Simulation summary

formula, case, functional, bond length Ge-F [Å]
gaseous germanium tetrafluoride (GeF4), "Ge atom (bonded to 4 F), free molecule", r2SCAN+rVV10, 1.69